First-principles data

[mBEEF] CaScSb (I4/mmm, tetragonal): N(E) within ~0.2 eV of EF = 1.019 states/eV per atom
[GGA-PBEsol] Fe2CoPdNi2 (C2/m), (100) surface, 15.1 Å film: N(E) within ~0.2 eV of EF = 0.989 states/eV per atom, spin polarization near the Fermi level = -65.40 %, maximum site-projected spin moment = 2.977 μB
[r2SCAN meta-GGA] Ag₇Cu (P4/mmm, tetragonal): N(E) within ~0.2 eV of EF = 0.265 states/eV per atom
[AM05] TiTaW₂ (F4̄3m, cubic): N(E) within ~0.2 eV of EF = 1.119 states/eV per atom, average electron speed at the Fermi level = 5.248 10⁵ m/s
[HISS] MoCuAl₄(101) surface (P4/mmm, tetragonal), film thickness 6.7 Å (remark: doubtful: the cells may differ in a second way, such as a distortion that only some of them made, so their differences needn't come from the stated change): N(E) within ~0.2 eV of EF = 0.449 states/eV per atom
[BEEF-vdW] URuB4 (Cmmm), (010) surface, 14.0 Å film: N(E) within ~0.2 eV of EF = 1.070 states/eV per atom
[r2SCAN meta-GGA] Sc₃PtGa₅(101̄0) surface (P6̄2m, hexagonal), film thickness 22.9 Å: N(E) within ~0.2 eV of EF = 0.337 states/eV per atom
[r2SCAN+SOC] MoP (I41md), (110) surface, 6.8 Å film: N(E) within ~0.2 eV of EF = 0.762 states/eV per atom
[r2SCAN meta-GGA] Ba₃Pd₂Ge₄, (110) film, approximately 8 Å thick, indexed in the unit cell of the ordered structure: N(E) within ~0.2 eV of EF = 0.634 states/eV per atom
[GGA-PBEsol] Y₂ScZn(110) surface (P4mm, tetragonal), film thickness 9.7 Å: N(E) within ~0.2 eV of EF = 1.480 states/eV per atom
[GGA-PBEsol] BaCuSe₂, (001) film, approximately 9 Å thick, indexed in the ordered unit cell, with S on the outermost Se sites: N(E) within ~0.2 eV of EF = 0.401 states/eV per atom
[HSE06 hybrid DFT] Ni₂Si (dinickel silicide) (Pmmn, orthorhombic), (010) slab, film thickness 5.6 Å: N(E) within ~0.2 eV of EF = 0.317 states/eV per atom
[GGA-PBEsol] IrRh₂Ni₂Al₅(112̄0) surface (R3m, rhombohedral), film thickness 6.2 Å (remark: doubtful): N(E) within ~0.2 eV of EF = 0.475 states/eV per atom
[HSE06 hybrid DFT] LaPdBi₂, (101) film, approximately 8 Å thick, indexed in the ordered unit cell, with Sb on the outermost Bi sites: N(E) within ~0.2 eV of EF = 0.474 states/eV per atom
[r2SCAN meta-GGA] NbIr₃ (P6₃/mmc, hexagonal): N(E) within ~0.2 eV of EF = 0.355 states/eV per atom
[GGA-PBEsol] Y₂PdGa(110) surface (Fm3̄m, cubic), film thickness 9.9 Å: N(E) within ~0.2 eV of EF = 0.578 states/eV per atom
[WC] Ba₂Mg₃Pt₂(110) surface (C2/m, monoclinic), film thickness 12.0 Å: N(E) within ~0.2 eV of EF = 0.488 states/eV per atom
[DFT-LDA] Ag₃O₄ (silver(II,III) oxide), (010) film, with a thickness of about 9 Å: N(E) within ~0.2 eV of EF = 0.591 states/eV per atom
[r2SCAN meta-GGA] Ti₃Cu(110) surface (P4/mmm, tetragonal), film thickness 4.0 Å: N(E) within ~0.2 eV of EF = 1.228 states/eV per atom
[GGA-PBEsol] Nb₂O₂F₃(001) surface (C2/c, monoclinic), film thickness 13.4 Å: N(E) within ~0.2 eV of EF = 0.337 states/eV per atom
[DFT-LDA] Zr₃Ta₂AlC₂(112̄0) surface (P3m1, trigonal), film thickness 6.3 Å: N(E) within ~0.2 eV of EF = 0.741 states/eV per atom
[HSE06 hybrid DFT] NiAu₅ (C2/m, monoclinic): N(E) within ~0.2 eV of EF = 0.300 states/eV per atom
[GGA-PBEsol] MoMn₂Al (Fm3̄m, cubic): N(E) within ~0.2 eV of EF = 0.790 states/eV per atom, average electron speed at the Fermi level = 2.477 10⁵ m/s, spin polarization near the Fermi level = -69.52 %, maximum site-projected spin moment = 0.640 μB
[r2SCAN meta-GGA] V₆Ga₂C(101) surface (I4/mmm, tetragonal), film thickness 13.2 Å: N(E) within ~0.2 eV of EF = 0.746 states/eV per atom
[HISS] V₂Ru, (0001) film, approx. thickness: 13 Å, orientation: {111} (parent cubic basis): N(E) within ~0.2 eV of EF = 0.503 states/eV per atom
[HSE12s] La₅IrGa₂(100) surface (Pbam, orthorhombic), film thickness 11.9 Å: N(E) within ~0.2 eV of EF = 0.850 states/eV per atom
[HSE06 hybrid DFT] Sr₂Pd₂Bi₃ (C2/m, monoclinic): N(E) within ~0.2 eV of EF = 0.385 states/eV per atom
[GGA-PBEsol] RuFeAl₂(110) surface (Fm3̄m, cubic), film thickness 6.2 Å: N(E) within ~0.2 eV of EF = 1.216 states/eV per atom, spin polarization near the Fermi level = -55.44 %, maximum site-projected spin moment = 2.220 μB
[HSE06+D3(BJ)] CuZnBi (Cmcm, orthorhombic), sheet, 1L: N(E) within ~0.2 eV of EF = 0.202 states/eV per atom
[r2SCAN meta-GGA] SrIrSi(100) surface (P4/nmm, tetragonal), film thickness 12.2 Å: N(E) within ~0.2 eV of EF = 0.615 states/eV per atom
[HSE06 hybrid DFT] Sb₅Se₅S₂(100) surface (C2/m, monoclinic), film thickness 19.7 Å: N(E) within ~0.2 eV of EF = 0.267 states/eV per atom
[WC] Sc2Cu2In (P4/mbm), (100) surface, 14.3 Å film: N(E) within ~0.2 eV of EF = 0.877 states/eV per atom